## Sc$_2$TeSe$_2$ [C2, No. 5]
r²SCAN+rVV10 results
computed direct gap E$_g$^dir: 1.29 eV

## CaMgTe$_2$ [R$\bar{3}$m, No. 166]
HSE06 results
computed direct gap E$_g$^dir: 3.17 eV
computed band gap with SOC: 2.09 eV

## diamond-cubic germanium [Fd$\bar{3}$m, No. 227]
r²SCANh results
computed direct gap E$_g$^dir: 0.89 eV
ρ: 5.33 g/cc
energy relative to competing phases: -2 meV per atom
expt.: density = 5.32 g/cm³ (fcc, 293 K)

## CaNdAlTiO$_6$ [Pc, No. 7]
HSE06 results
remark: 4f levels left out
computed direct gap E$_g$^dir: 4.93 eV
computed band gap with SOC: 4.90 eV

## K3TaNb2O9 [Cmm2]
HSE06 results
computed direct gap E$_g$^dir: 3.49 eV
computed band gap with SOC: 3.13 eV
ρ: 5.41 g/cc
energy relative to competing phases: 3 meV per atom

## CsNa$_2$Ba$_2$H$_7$ [I4/mmm, No. 139]
HSEsol results
computed direct gap E$_g$^dir: 3.59 eV
ρ: 3.49 g/cc
energy relative to competing phases: 13 meV per atom

## Bi$_2$MoO$_6$ [Pca2$_1$, No. 29]
HSE06 results
computed direct gap E$_g$^dir: 3.25 eV
computed band gap with SOC: 3.20 eV
expt.: optical gap = 2.84 eV (γ, powder, direct-gap Kubelka-Munk plot, 16 nm crystallites, diffuse reflectance)

## Sc$_3$Au$_3$Sb$_4$ [I$\bar{4}$3d, No. 220]
HSE06 results
computed direct gap E$_g$^dir: 1.05 eV

## Mg$_5$Sc$_{10}$Zr$_2$Te$_{21}$Se$_3$ [P3m1, No. 156]
HSE06 results
computed direct gap E$_g$^dir: 0.72 eV

## RbIn$_3$Mo$_{12}$Te$_5$S$_7$ [Pm, No. 6]
HSE06 results
computed direct gap E$_g$^dir: 0.07 eV

## RuC [F-43m]
HSE06 results
computed direct gap E$_g$^dir: 1.75 eV
computed band gap with SOC: 1.24 eV

## strontium peroxide [C2/c, No. 15]
HSE06 results
computed direct gap E$_g$^dir: 5.44 eV
ρ: 4.37 g/cc
energy relative to competing phases: -86 meV per atom
expt.: SrO2 (tetragonal, I4/mmm): density = 4.71 g/cm³ (X-ray density)